Computed values

Formula, Space group, Method, Remark, Highest optical phonon frequency at Γ [cm-1]
hexagonal Zr₂S, "P6₃/mmc, no. 194", hybrid DFT (HSE06), without LO-TO splitting, 330